Computed values

crystal	space group	theory	mean atomic volume [Å³ per atom]
Sn3S2Te4	P3m1	r²SCAN+D3(BJ)	29.2